Calculated properties

formula	space group	case	method	distance from the Nb atom to its nearest neighbour, F (charge 0) [Å]	displacement of the Nb atom from the lattice site (charge 0) [Å]	distance from the Nb atom to its nearest neighbour, F (charge -1) [Å]	displacement of the Nb atom from the lattice site (charge -1) [Å]
CaF2	Fm-3m	point defect Nb_Ca	DD-RSH-CAM	2.32	0.00	2.46	0.00